## alpha-hafnium oxide phosphate
r2SCAN+rVV10 results
energy of formation: -3.16 eV per atom

## orthorhombic Hg2MgSe3 (Imm2, orthorhombic)
an optimally tuned hybrid (PBE-based) results
tuned share of exact exchange at short range: 28.2 %
spread of the Wannier function that it's tuned on: 3.67 Å²